Simulation summary

| crystal | system | theory | remark | result |
|---|---|---|---|---|
| amorphous indium-zinc oxide (2:1 In:Zn) | In atom (with a share of the trapped electrons; neighbours O at 2.08, 2.41, 2.41 and 2.45 Å; nearest metal In at 3.04 Å; 1.54 Å from the defect) at an O vacancy with one H 2.7 Å away (charge -1; as H on metal; the missing O was bonded to 3 In and 1 Zn; the metals nearest to the vacant site are In at 1.5 Å, In at 2.1 Å, Zn at 2.2 Å, In at 2.4 Å and In at 3.7 Å) | r2SCAN ΔSCF | not checked against measurements; a learned potential made the glass; it may ionize in a larger cell; metals trap two of the electrons, and in HSE06 such forms are almost never as stable as charge +1; without the cell's charged background, about 0.2 eV higher per unit of positive charge | indium 3d core-level binding energy minus its mean value in the film without defects -0.41 eV |
| amorphous Al2O3 on an amorphous In3GaZn2O8 substrate | In atom (bonded to 4 O at 1.99 to 2.23 Å; 2.6 Å from the defect's centre; 7.2 Å into the amorphous In3GaZn2O8 from the other interface) at an O vacancy (charge +2; 5.2 Å into the amorphous In3GaZn2O8 from the interface) in a stack | r2SCAN ΔSCF on HSE06 geometries | atoms' shifts narrowly missed their lab check; one small model of the interface; includes a wider rearrangement of the stack | XPS binding-energy shift of In 3d from the same atom's defect-free value 0.78 eV |
| a-InGaZnO4 (low density, 5.24 g/cc) | In atom (neighbours O at 2.00, 2.06, 2.07 and 2.14 Å; nearest metal Zn at 3.34 Å; 2.29 Å from the defect) at an O vacancy (charge +2; the missing O was bonded to 1 In, 1 Ga and 1 Zn; nearest metals Zn at 1.8 Å, In at 2.3 Å, Ga at 2.5 Å, Ga at 3.5 Å and In at 4.0 Å) | HSE06 ΔSCF on r2SCAN geometries | not checked against measurements; a learned potential made the glass; includes a lasting rearrangement of the glass; without the cell's charged background, about 0.2 eV higher per unit of positive charge | indium 3d core-level binding energy minus its mean value in the film without defects 0.45 eV |
| SiO2 on InGaZnO4 (both amorphous, model 2) | In atom (bonded to 5 O at 2.03 to 2.20 Å; 4.3 Å from the defect's centre; 1.4 Å into the amorphous InGaZnO4 from the interface) at an O vacancy with added H (charge +3; 0.3 Å into the amorphous InGaZnO4 from the interface) in a stack | PBEsol ΔSCF on HSE06 geometries | atoms' shifts narrowly missed their lab check; one small model of the interface; includes a wider rearrangement of the stack; atoms move off their sites; the passivant doesn't stay bonded at the defect; a final state kept from drawing electrons into an empty level | XPS binding-energy shift of In 3d from the same atom's defect-free value 0.82 eV; In 3d initial-state shift referenced to the same atom without the defect 0.91 eV; core-hole screening contribution to the In 3d shift with respect to the same atom in the absence of the defect -0.09 eV |
| amorphous In-Ga-Zn oxide (In:Ga:Zn = 4:1:1) | In atom (with a share of the trapped electrons; neighbours O at 2.09, 2.11 and 2.15 Å; nearest metal In at 2.85 Å; 3.78 Å from the defect) at interstitial H (charge -1; as a hydroxyl; nearest metals Ga at 2.4 Å, In at 2.7 Å, In at 2.7 Å, In at 2.9 Å and In at 3.1 Å) | LAK ΔSCF on r2SCAN geometries | not checked against measurements; a learned potential made the glass; metals trap two of the electrons, and in HSE06 such forms are almost never as stable as charge +1; includes a lasting rearrangement of the glass; without the cell's charged background, about 0.2 eV higher per unit of positive charge | indium 3d core-level binding energy minus its mean value in the film without defects 0.44 eV |
| amorphous In-Ga-Zn oxide (In:Ga:Zn = 1:2:1) | In atom (with a share of the trapped electrons; neighbours O at 2.06, 2.15, 2.33 and 2.64 Å; nearest metal Zn at 2.53 Å; 3.44 Å from the defect) at interstitial H (charge -1; as a hydroxyl; nearest metals Zn at 2.3 Å, Zn at 2.4 Å, Ga at 2.6 Å, Zn at 2.8 Å and Ga at 3.1 Å) | r2SCAN ΔSCF | not checked against measurements; a learned potential made the glass; metals trap two of the electrons, and in HSE06 such forms are almost never as stable as charge +1; without the cell's charged background, about 0.2 eV higher per unit of positive charge | indium 3d core-level binding energy minus its mean value in the film without defects -0.37 eV |
| amorphous In-Ga-Zn oxide (In:Ga:Zn = 2:1:1) | In atom (neighbours O at 2.06, 2.11, 2.14 and 2.24 Å; H at 1.81 Å; nearest metal Ga at 3.05 Å; 1.81 Å from the defect) at an O vacancy holding one H (charge +1; as H on metal; the missing O was bonded to 3 In; nearest metals In at 1.9 Å, In at 2.1 Å, In at 2.3 Å, In at 3.1 Å and Ga at 3.3 Å) | LAK ΔSCF on r2SCAN geometries | not checked against measurements; a learned potential made the glass; without the cell's charged background, about 0.2 eV higher per unit of positive charge | indium 3d core-level binding energy minus its mean value in the film without defects 0.36 eV |
| amorphous In-Ga-Zn oxide (In:Ga:Zn = 1:4:1) | In atom (with a share of the trapped electrons; neighbours O at 2.12, 2.20, 2.34 and 2.50 Å; nearest metal Ga at 2.67 Å; 1.83 Å from the defect) at an O vacancy holding one H (charge -1; as H on metal; the missing O was bonded to 1 In, 1 Ga and 1 Zn; nearest metals Ga at 1.5 Å, In at 1.8 Å, Zn at 2.3 Å, In at 3.4 Å and Ga at 3.6 Å) | r2SCAN ΔSCF | not checked against measurements; a learned potential made the glass; metals trap two of the electrons, and in HSE06 such forms are almost never as stable as charge +1; without the cell's charged background, about 0.2 eV higher per unit of positive charge | indium 3d core-level binding energy minus its mean value in the film without defects -0.42 eV |
| amorphous indium-zinc oxide (1:2 In:Zn) | In atom (neighbours O at 2.03, 2.06, 2.10, 2.17 and 2.36 Å; nearest metal Zn at 3.00 Å; 1.95 Å from the defect) at an O vacancy (charge +2; the missing O was bonded to 2 In and 2 Zn; nearest metals Zn at 1.9 Å, In at 1.9 Å, Zn at 2.0 Å, In at 2.5 Å and Zn at 3.0 Å) | HSE06 ΔSCF on r2SCAN geometries | not checked against measurements; a learned potential made the glass; without the cell's charged background, about 0.2 eV higher per unit of positive charge | indium 3d core-level binding energy minus its mean value in the film without defects 0.36 eV |
| amorphous In-Ga-Zn oxide (In:Ga:Zn = 3:2:1) | In atom (neighbours O at 2.11, 2.19, 2.19, 2.19 and 2.25 Å; H at 1.89 Å; nearest metal Ga at 3.07 Å; 1.89 Å from the defect) at an O vacancy holding one H (charge -1; as H on metal; the missing O was bonded to 2 In and 1 Ga; nearest metals In at 1.9 Å, In at 2.1 Å, Ga at 2.4 Å, Ga at 3.3 Å and Ga at 3.4 Å) | HSE06 ΔSCF on r2SCAN geometries | not checked against measurements; a learned potential made the glass; it may ionize in a larger cell; metals trap two of the electrons, and in HSE06 such forms are almost never as stable as charge +1; without the cell's charged background, about 0.2 eV higher per unit of positive charge | indium 3d core-level binding energy minus its mean value in the film without defects -0.32 eV |
| amorphous In-Ga oxide (In:Ga = 2:1) | In atom (neighbours O at 2.07, 2.11, 2.30, 2.30 and 2.55 Å; H at 1.76 Å; nearest metal In at 3.03 Å; 1.76 Å from the defect) at an O vacancy holding one H (charge -1; as H on metal; the missing O was bonded to 2 In and 1 Ga; nearest metals In at 1.6 Å, Ga at 1.8 Å, In at 2.2 Å, In at 3.5 Å and In at 3.5 Å) | LAK ΔSCF on r2SCAN geometries | not checked against measurements; a learned potential made the glass; it may ionize in a larger cell; metals trap two of the electrons, and in HSE06 such forms are almost never as stable as charge +1; without the cell's charged background, about 0.2 eV higher per unit of positive charge | indium 3d core-level binding energy minus its mean value in the film without defects -0.07 eV |
| a-In–Ga–Zn–O with cation ratio In:Ga:Zn = 10:1:1 | In atom (neighbours O at 2.19, 2.23, 2.23, 2.29 and 2.42 Å; H at 1.78 Å; nearest metal Zn at 2.94 Å; 1.78 Å from the defect) at an O vacancy holding one H (charge -1; as H on metal; the missing O was bonded to 4 In; nearest metals In at 1.7 Å, In at 1.9 Å, In at 2.6 Å, In at 2.6 Å and In at 4.0 Å) | HSE06 ΔSCF on r2SCAN geometries | not checked against measurements; a learned potential made the glass; it may ionize in a larger cell; metals trap two of the electrons, and in HSE06 such forms are almost never as stable as charge +1; without the cell's charged background, about 0.2 eV higher per unit of positive charge | indium 3d core-level binding energy minus its mean value in the film without defects -0.03 eV |
| amorphous indium-gallium oxide (3:1 In:Ga) | In atom (with a share of the trapped electrons; neighbours O at 2.15, 2.23 and 2.44 Å; H at 1.99 Å; nearest metal In at 2.95 Å; 1.55 Å from the defect) at an O vacancy with one H 2.6 Å away (charge -1; as H on metal; the missing O was bonded to 3 In; the metals nearest to the vacant site are In at 1.6 Å, In at 2.2 Å, In at 2.5 Å, In at 2.8 Å and Ga at 3.0 Å) | HSE06 ΔSCF on r2SCAN geometries | not checked against measurements; a learned potential made the glass; it may ionize in a larger cell; metals trap two of the electrons, and in HSE06 such forms are almost never as stable as charge +1; without the cell's charged background, about 0.2 eV higher per unit of positive charge | indium 3d core-level binding energy minus its mean value in the film without defects -0.17 eV |
| In2O3 (amorphous) | In atom (neighbours O at 2.13, 2.17, 2.19, 2.22 and 2.33 Å; H at 1.91 Å; nearest metal In at 3.25 Å; 1.91 Å from the defect) at an O vacancy holding one H (charge +1; as H on metal; the missing O was bonded to 4 In; nearest metals In at 2.1 Å, In at 2.1 Å, In at 2.4 Å, In at 2.5 Å and In at 3.5 Å) | HSE06 ΔSCF on r2SCAN geometries | not checked against measurements; a learned potential made the glass; without the cell's charged background, about 0.2 eV higher per unit of positive charge | indium 3d core-level binding energy minus its mean value in the film without defects 0.27 eV |
| amorphous indium-zinc oxide (5:1 In:Zn) | In atom (with a share of the trapped electrons; neighbours O at 2.13, 2.25, 2.26 and 2.40 Å; nearest metal In at 2.89 Å; 1.94 Å from the defect) at an O vacancy with one H 3.7 Å away (charge -1; as H on metal; the missing O was bonded to 3 In; the metals nearest to the vacant site are In at 1.9 Å, In at 2.0 Å, In at 2.4 Å, In at 2.7 Å and Zn at 4.0 Å) | LAK ΔSCF on r2SCAN geometries | not checked against measurements; a learned potential made the glass; the structure isn't a minimum in HSE06; it may ionize in a larger cell; metals trap two of the electrons, and in HSE06 such forms are almost never as stable as charge +1; without the cell's charged background, about 0.2 eV higher per unit of positive charge | indium 3d core-level binding energy minus its mean value in the film without defects -0.41 eV |
| amorphous indium-gallium oxide (1:2 In:Ga) | In atom (with a share of the trapped electrons; neighbours O at 2.15, 2.21, 2.28 and 2.63 Å; nearest metal In at 2.77 Å; 3.51 Å from the defect) at interstitial H (charge -1; as a hydroxyl; nearest metals Ga at 2.4 Å, Ga at 2.4 Å, Ga at 2.5 Å, Ga at 2.7 Å and In at 2.9 Å) | LAK ΔSCF on r2SCAN geometries | not checked against measurements; a learned potential made the glass; metals trap two of the electrons, and in HSE06 such forms are almost never as stable as charge +1; includes a lasting rearrangement of the glass; without the cell's charged background, about 0.2 eV higher per unit of positive charge | indium 3d core-level binding energy minus its mean value in the film without defects -0.33 eV |